Calculated properties

Crystal	Space group	Method	Remark	Formation energy referenced to the I-42d phases of GeSi2N4 and GeSn2N4 [meV per atom]
GeSnSiN4	#24	DFT (LDA)	doubtful: the cell and its end members may not have kept one structure	13.31